crystal  system  method  remark  result
wurtzite ZnO with 25% Li and 25% Sc on the cation sublattice  unstressed single-domain crystal, disorder represented by a single Zn24Li12Sc12O48 quasirandom cell  GGA-PBEsol  the same calculation in r2SCAN+rVV10 missed its lab check  piezoelectric constant d33,f of a clamped film (along c) 27.14 pm/V
polar orthorhombic (Pca21) Hf0.5Zr0.5O2  (011) film at +1% biaxial strain, one quasi-random Hf16Zr16O64 cell, single domain, axis 1 the long one and 3 along the polarization as counted from fluorite  DFT-LDA  not checked against measurements  piezoelectric constant d33,f of a clamped film (along its normal) -2.20 pm/V
Ce-substituted Pca2₁ HfO2, 12.5% of cation sites  ε_biax = +2%, (001) film, one Hf28Ce4O64 SQS, monodomain, axes: 1 long, 3 along P (P = 0 in fluorite)  DFT-LDA  not checked against measurements  piezoelectric constant d33,f of a clamped film (along its normal) -6.44 pm/V
Pca2₁ ZrO2 with 3.12% Mg on cation sites, compensated by vacancies on 1.56% of O sites  ε_biax = +1%, (111) film, one Zr31MgO63 SQS, monodomain, axes: 1 long, 3 along P (P = 0 in fluorite)  GGA-PBEsol  not checked against measurements  piezoelectric constant d33,f of a clamped film (along its normal) -0.86 pm/V